DD-r2SCAN run on IGZO (InGaZnO₄) (#10), missing oxygen atom paired with a missing zinc atom, cation-ordered model, O sublattice site surrounded by 2 Ga + 2 Zn at 1.99 Å on average, spin moment 0 μB at charge +2 and 1 μB at charge +1, higher-energy local minimum at charge +1 (remark: one charge is never the lowest (negative U); such barriers missed their lab check, and real ones can be far lower) finished: classical thermal barrier for hole capture from the 1D configuration-coordinate model, starting charge state +1 = 0.79 eV
HSE06-D3(BJ)//r2SCAN+rVV10 run on amorphous SiO₂ surface bearing 4.1 OH per square nanometre, etch step (*O)3SiF + H2O(g) → (*O)2SiF(OH) + *OH (H2O breaking the Si-O back bond), one Si at the site coordinated before the step to F at 1.58 Å and O at 1.60, 1.61 and 1.64 Å, 1.45 nm² simulation cell (remark: r2SCAN+rVV10 missed its lab check on barriers; a higher saddle may lie on the way; one patch of a glass that a learned potential made; one site of one small amorphous model; the reference surface relaxed to a lower form; the surface is metastable, as it has a lower form) finished: E_a from the adsorbed state = 1.28 eV, E_TS − E_separated reactants = 0.63 eV, energy barrier for the back reaction = 2.09 eV